First-principles data

Crystal; Case; Theory; Remark; Result
a free-standing (110) film of 4 cation layers cut from tetragonal (P42/nmc) Hf0.5Zr0.5O2; indexed on a 3.6 × 3.6 × 5.2 Å cell, Hf and Zr in alternate planes, in-plane lattice relaxed, with areas as cut, bare, held to its symmetry; one-shot HSE06 on r2SCAN+rVV10 orbitals and geometries; "not checked against measurements; keeps its phase only while its symmetry is held"; "surface energy (mean of both faces) 1.94 J m-2; excess energy over the monoclinic bulk crystal (space group P21/c) 921.2 meV per cation"
slab model of the tetragonal ZrO2 (001) surface (P42/nmc, free-standing, 6 cation layers); indexed on a 3.6 × 3.6 × 5.2 Å cell, with 2 × (O replaced by 2 F) on each face per 26 Å² cell; one-shot HSE06 on r2SCAN+rVV10 orbitals and geometries; "not checked against measurements; it may have no barrier to the lower form; only metastable"; "surface energy (mean of both faces, relative to the crystal and free HF and H2O at 0 K) -0.84 J m-2; E_rel w.r.t. bulk monoclinic P21/c, HF(g) and H2O(g) at 0 K -128.9 meV per cation; formation energy of the F-substituted slab from the clean slab and HF with loss of H2O, per O replaced by 2 F (negative if favourable) -1.700 eV; IE shift vs. bare film (from bulk E_v, avg. of both faces) 0.60 eV"
a free-standing (001) film of 6 cation layers cut from monoclinic (P21/c) HfO2; with 4 H2O taken up on each face per 26 Å² cell; PBEsol on r2SCAN+rVV10 geometries; the same calculation in r2SCAN+rVV10 missed its lab check; "surface energy (mean of both faces, relative to the crystal and free H2O at 0 K) -1.08 J m-2; mean H2O uptake energy per molecule, relative to the adsorbate-free film (negative if downhill) -1.144 eV"